We ran r2SCAN+D3(BJ)-ATM on a neutral In vacancy (next to 1 C and 3 O) in In2CO [R3m] (28-atom cell, from the pure elements) (remark: doubtful: it includes the strain energy of another functional's geometry) and found that its E_form is 1.81 eV.
When a neutral Al vacancy (site 1 of 3) in Zn2InAl3O8 [P1] (28-atom cell, from the pure elements) is calculated with DFT (LDA) (remark: doubtful: it includes the strain energy of another functional's geometry), the E_form is 11.89 eV.
When a neutral Hf-on-Ge antisite in HfGeO4 [I41/a] (24-atom cell, from the pure elements) is calculated with DFT-PBE (remark: doubtful), the E_form is -5.08 eV.
When neutral B at an interstitial site in hexagonal titanium monoselenide (TiSe) [P6_3/mmc, hexagonal] (36-atom cell, Ti-rich) is calculated with DFT-PBEsol, the E_form is 2.87 eV.
We ran DFT-PBEsol on a neutral N-site vacancy in orthorhombic boron nitride (BN) [Cmc2_1, orthorhombic] (under +1% of biaxial strain in the (11-20) plane, 32-atom cell, N-rich) and found that its E_form is 8.07 eV.
When a neutral Cu interstitial in In5Al2P7 [R3m] (42-atom cell, from the pure elements) is calculated with r2SCAN+D3(BJ)-ATM (remark: doubtful: it includes the strain energy of another functional's geometry), the E_form is 2.01 eV.
We ran PBEsol+D3 on a neutral In interstitial in In3GaN4 [R3m] (32-atom cell, from the pure elements) (remark: doubtful: it includes the strain energy of another functional's geometry) and found that its E_form is 5.92 eV.
We ran DFT-PBEsol on a neutral Os vacancy in K2OsBr6 [Fm-3m] (36-atom cell, from the pure elements) and found that its E_form is 3.07 eV.